At the PET-MAD-S 1.6 (machine-learned potential) level, a neutral Ta vacancy in TaWS2Se2 (P3m1) (24-atom cell, from the pure elements) (remark: doubtful: it includes the strain energy of another functional's geometry) shows a ΔEf of 4.34 eV. At the HSE06 level, the Pt₇Cu₄ (010) surface (P-1) (film thickness 13.8 Å) shows a calculated Eg of 0.00 eV. At the LDA level, the point defect Pb(Sb) in Au₂In₂SnSb (P-4m2) (1/4 substitution) shows a density of states within about 0.4 eV of the Fermi energy of 0.420 states/eV per atom. At the SCAN level, Y₂Ag₂ZrTiS₈ (C2/m) shows an electron effective mass m* of 0.42 m_e. According to PBEsol, the Ru₄Ir₄Ni (001) surface (I4/mmm) (film thickness 5.6 Å) has a density of states within about 0.2 eV of the Fermi energy of 1.293 states/eV per atom. According to r²SCAN, the W₂Si₃Ge (010) surface (Amm2) (film thickness 4.6 Å) has a mean nearest-neighbour distance of 2.536 angstrom, a separation of the film's two opposite outermost atomic planes of 3.078 angstrom and a shortest interatomic distance of 2.482 angstrom. According to r²SCAN, the Sc₃Au₂Cu (110) surface (P4/mmm) (film thickness 7.0 Å) has a workfunction of 3.61 eV. According to r²SCAN, the point defect Cl(O) (site 2 of 4) in Ti₃SnO₈ (P2) (1/32 substitution) has an energy of substitution of 3.65 eV.